Task: estimate the r²SCAN result for KScBr4 (space group Cmc21).
Answer: ΔE$_{f}$ -1.94 eV per atom

Q: What does r2SCAN+U give for CrRh2VO6 (space group Pc)?
A: The ΔE$_{f}$ is -1.72 eV per atom.

Task: estimate the PBE result for BeMg$_{2}$F$_{6}$ (space group P2$_{1}$, #4).
Answer: ΔE$_{f}$ -3.38 eV per atom

Q: What does PBE give for Y$_{2}$EuTe$_{4}$ (space group R$\bar{3}$m, #166)?
A: The ΔE$_{f}$ is -1.47 eV per atom.

Task: estimate the r²SCAN result for Na3LaMg6As6 (space group R-3).
Answer: ΔE$_{f}$ -0.90 eV per atom

Experimentally, H2MoO4(H2O) (yellow, P21/c) has a formation enthalpy of -325 kcal/mol (298 K).
Q: What does r2SCAN+D4 give for MoO$_{2}$(OH)$_{2}$·H$_{2}$O (space group C2, #5)?
A: The ΔE$_{f}$ is -1.44 eV per atom.

Task: estimate the r²SCAN result for WO$_{2}$Cl (space group C2/m, #12).
Answer: ΔE$_{f}$ -1.79 eV per atom

Q: What does r²SCAN give for BeMgCaN$_{2}$ (space group P2$_{1}$/c, #14)?
A: The ΔE$_{f}$ is -1.05 eV per atom.